interstitial C defect in the near-interface region of a SiO2/4H-SiC(11-20) stack, 0.9 Å into the amorphous SiO2 from interface 1, bonded to 1 C + 1 O at charge +2, bonded to 1 O at charge -2
functional: HISS
remark: one site in one model; includes a wider rearrangement of the stack; the defect moves or rebonds away from this site; not converged with the cell's size; its depth differs with its charge; the same calculation in HSE06 missed its lab check
0/-2 trap level above the valence band edge of 4H-SiC: 3.63 eV